| formula | space group | case | method | remark | result |
|---|---|---|---|---|---|
| Li2SnF6(001) slab | P42/mnm, no. 136 | t_film = 18.4 Å | HSE06 hybrid DFT | - | surface energy 0.22 J/m² |
| SrRuP | P4/nmm, no. 129 | neutral vacancy on the Sr sublattice, supercell of 24 atoms | optB88-vdW | - | average DOS within approximately ±0.4 eV of the Fermi level 0.565 states/eV per atom |
| In3SnBi | C2/m, no. 12 | - | r2SCAN meta-GGA | doubtful: it includes the strain energy of another functional's geometry | formation energy from the elements 0.08 eV per atom |
| K2PdS2(100) slab | Pbam, no. 55 | t_film = 13.6 Å | DFT (PBEsol) | - | ionization potential 3.61 eV |
| Bi2SbSe3 | P-3m1 | neutral Bi vacancy (site 1 of 2), 36-atom cell | PBEsol+D3(BJ) | - | computed HOMO-LUMO gap 0.000 eV |
| Fe8Si(101) slab | I4/mmm, no. 139 | t_film = 9.3 Å | rMS-RPBEl | doubtful: it includes the strain energy of another functional's geometry | surface energy 1.71 J/m² |
| rocksalt UAs(001) slab | - | t_film = 14.2 Å | rVV10 | doubtful | average DOS within approximately ±0.2 eV of the Fermi level 2.240 states/eV per atom; spin polarization around the Fermi energy 70.49 % |
| LuPo(110) slab | Fm-3m, no. 225 | t_film = 8.7 Å | PET-MAD-S 1.6 (machine-learned potential) | - | surface energy 0.56 J/m² |
| Ru3Rh(100) slab | Imm2, no. 44 | t_film = 4.0 Å | r2SCAN meta-GGA | - | computed E_gap 0.00 eV |
| NbMnFeAl | F-43m, no. 216 | - | r2SCAN meta-GGA | - | average DOS within approximately ±0.4 eV of the Fermi level 0.546 states/eV per atom; spin polarization around the Fermi energy -17.98 %; highest spin moment of any atom 3.488 μ_B |
| Sc4ZrAg | P4/mmm, no. 123 | - | PET-OMat-S (machine-learned potential) | - | elastic constant C44 40.10 GPa; νH 0.318; longitudinal wave speed cL in a polycrystal 4.640 km s⁻¹; S-wave velocity of the polycrystalline material 2.397 km s⁻¹; Debye temperature from elastic constants 280.8 K |
| Pb3Sn2SSe4 | I4/mmm | (100) surface, 4.2 Å film | DFT-LDA | - | ionization potential 4.93 eV |
| La2W2O9 | P-1, no. 2 | Sc atom occupying a W lattice site (5-fold site), 1/4 substitution | r2SCAN0 | doubtful | computed maximum bandgap in the neighbourhood of the Fermi energy 3.394 eV |
| Hf2Zr2NbN5 | I4mm, no. 107 | - | HSE12s | - | average DOS within approximately ±0.4 eV of the Fermi level 0.249 states/eV per atom |
| SiBiTe3 | - | atomically thin sheet | r2SCAN+D4 | - | computed maximum bandgap in the neighbourhood of the Fermi energy 1.730 eV; computed HOMO-LUMO gap 1.730 eV |
| TaW4Mo3 | Pmmm, no. 47 | Cr atom occupying a Mo lattice site (site 1 of 2), 1/12 substitution | r2SCAN+rVV10 | - | average DOS within approximately ±0.4 eV of the Fermi level 0.424 states/eV per atom |